We ran r²SCAN on a (110) slab of Ba₂ZnN₂ in I4/mmm, no. 139 and found that its E_surf is 0.4 J/m^2.

When a (100) slab of Ca₂Hf₃O₈ in C2/m, no. 12 is calculated with r²SCAN, the E_surf is 0.8 J/m^2.

We ran r²SCAN+rVV10 on the (103) surface of Ag2BeGeTe4 in I-4 and found that its E_surf is 0.5 J/m^2.

We ran r²SCAN+rVV10 on the (001) surface of Tl4CaTe3 in I4/mcm and found that its E_surf is 0.4 J/m^2.

We ran r²SCAN on a (102̄) slab of Cu₂CdSiS₄ in Pc, no. 7 and found that its E_surf is 0.5 J/m^2.

When the (100) surface of AlTiNbO6 in P42nm is calculated with r²SCAN, the E_surf is 1.1 J/m^2.

We ran r²SCAN on the (101) surface of Rh2Te in I4/mmm and found that its E_surf is 1.0 J/m^2.

When a (202̄1) slab of MgAuGa in P6̄2m, no. 189 is calculated with r²SCAN+rVV10, the E_surf is 1.2 J/m^2.

We ran PBEsol on a (111) slab of Ba₂Re₂O₉ in P2₁2₁2₁, no. 19 and found that its E_surf is 0.4 J/m^2.

When the (100) surface of Na4Sr(CN2)3 in Im-3m is calculated with r²SCAN, the E_surf is 0.6 J/m^2.

We ran r²SCAN on a (101̄4) slab of SrCu₂Be in R3̄m, no. 166 and found that its E_surf is 0.9 J/m^2.

We ran r²SCAN+rVV10 on a (112̄4) slab of Cs₂S₂O₆ in P6₃mc, no. 186 (remark: perhaps lowered by a distortion) and found that its E_surf is 0.4 J/m^2.